DFT results

Task: estimate the r²SCAN+rVV10 result for MoO3 (space group Ama2).
Answer: magnetization M 0.0 Bohr magnetons per atom